First-principles data

compound & system & functional & remark & transition level above valence band of In0.5Ga0.5As (+2/+1) [eV] \\
\hline
O-vacancy defect close to the Al$_{2}$O$_{3}$-on-In$_{0.5}$Ga$_{0.5}$As(001) interface (In$_{0.5}$Ga$_{0.5}$As termination: As) & 3.6 Å into the amorphous Al2O3 from interface 2, the lower As-terminated (001) face of In0.5Ga0.5As against Al2O3, at a site bonded to 3 Al & HISS & one site in one model; one charge is only metastable; includes a wider rearrangement of the stack; a lower structure may be missing; the same calculation in HSE06 missed its lab check & 1.94 \\